Computed values

| Crystal | Space group | System | Method | 50% thermal conductivity accumulation frequency at 100 nm grain size [cm-1] | 90% thermal conductivity accumulation frequency at 100 nm grain size [cm-1] |
|---|---|---|---|---|---|
| Cr1 Mn1 O6 Sc2 | P21/c | T/K = 300 | r²SCAN+U | 108 | 340 |
| AgCd2AlO4 | I-42m | at 300 K | r²SCAN | 74 | 287 |
| Ba7Pt(BO3)6 | R-3 | at 300 K | r²SCAN | 41 | 118 |
| Ge1 N2 O1 Si1 | P21 | T/K = 300 | r²SCAN | 125 | 244 |
| Bi2 Mg2 Sr1 | P-3m1 | T/K = 300 | r²SCAN+rVV10 | 51 | 80 |
| Ag2 B2 Mn1 O6 | R-3 | T/K = 600 | r²SCAN+U | 87 | 420 |
| ZnS (zinc sulfide) | P3m1 | T/K = 300 | r²SCAN | 74 | 142 |
| Ca3AlP3 | Pnma | at 600 K | r²SCAN | 84 | 208 |
| La3O4Br | Cmcm | at 600 K | r²SCAN | 82 | 295 |
| cubanite (CuFe2S3) | Pnma | T/K = 300 | r²SCAN | 51 | 126 |
| Ba3Fe2TeO9 | P63mc | at 600 K | r²SCAN+U | 57 | 232 |
| Ni(VO)2(PO4)2·4H2O | I4/m | T/K = 300 | r²SCAN+U | 102 | 317 |
| Mn2GeSe4 olivine | - | T/K = 300 | r²SCAN | 43 | 105 |
| Zn3Te2Se | Cc | at 300 K | r²SCAN+rVV10 | 51 | 99 |
| Ca1 Ge1 O6 Se1 | P312 | T/K = 300 | r²SCAN | 115 | 272 |
| Au2 Ge1 Ni1 O4 | P2/m | T/K = 300 | r²SCAN+U | 95 | 265 |
| Ca6MnO8 | Fm-3m | at 600 K | r²SCAN+U | 106 | 279 |
| Ga1 In1 S2 Se1 | Cmc21 | T/K = 600 | r²SCAN+rVV10 | 45 | 106 |
| F6 Ge1 Pd1 | P-31c | T/K = 300 | r²SCAN | 58 | 148 |
| Lu2SiO5 (LSO) | P21/c | T/K = 300 | r²SCAN | 59 | 224 |
| r-boron monosulfide | - | T/K = 300 | r²SCAN+rVV10 | 207 | 333 |
| NdAlGe2O7 | P21/c | at 300 K | r²SCAN | 70 | 183 |
| Ba3 Nb1 O8 Sr3 | R-3m | T/K = 300 | r²SCAN | 59 | 281 |
| olivine-type NaSmGeO4 | - | T/K = 300 | r²SCAN | 65 | 177 |
| Ag1 F6 Ge1 | P-1 | T/K = 300 | r²SCAN | 53 | 271 |
| In1 Sb1 Te3 | P21/m | T/K = 300 | r²SCAN+rVV10 | 32 | 92 |
| Cu3 Se2 Ta1 Te2 | Cmm2 | T/K = 300 | r²SCAN+rVV10 | 40 | 70 |
| B1 Be2 F1 O3 | R-3c | T/K = 600 | r²SCAN | 245 | 600 |
| Cd2SnAs4 | Pnma | at 600 K | r²SCAN+rVV10 | 29 | 78 |
| Bi1 Fe1 O6 Sb1 | P312 | T/K = 600 | r²SCAN+U | 68 | 276 |
| diaspore (aluminum oxyhydroxide) | - | T/K = 600 | r²SCAN | 223 | 486 |
| B2 Ba2 Cl1 O6 Y1 | P21/m | T/K = 300 | r²SCAN | 49 | 250 |